When SnNb₂Te₆ [C2/m] is calculated with rVV10, the B0 is 34 GPa.